Calculated properties

[rev-vdW-DF2] reaction Si(CH3)2(N(CH3)2)* → Si(CH3)(N(CH3)2)* + CH3* on Mo(110) (remark: not checked against measurements): reaction energy with each species adsorbed separately = -0.40 eV
[optB88-vdW//rev-vdW-DF2] *SiHF3 → *SiHF2 + *F over Ru(0001) (remark: not checked against measurements): reaction energy with each species adsorbed separately = -0.50 eV